{"formula": "nickel cobalt palladium selenide (Ni4CoPdSe8)", "sg": "F-43m, #216", "xc": "r2SCAN meta-GGA", "formation enthalpy [eV per atom]": -0.35}